First-principles data

Calculations on Al3GaP2As2 (Pmm2, No. 25) with DFT (PBEsol) yield a lowest ω_opt(Γ) (< 0 if imaginary) of 75.56 cm^-1, an average lattice thermal conductivity at 300 K of 32.51 W/(m K) and an average κ_L at 300 K (isotopically pure) of 32.83 W/(m K).
Calculations on AgInSn2 (P4/mmm) (+2.25% shear strain between [100] and [001]) with r2SCAN meta-GGA (remark: without LO-TO splitting) yield a highest optical phonon frequency at Γ of 103 cm^-1.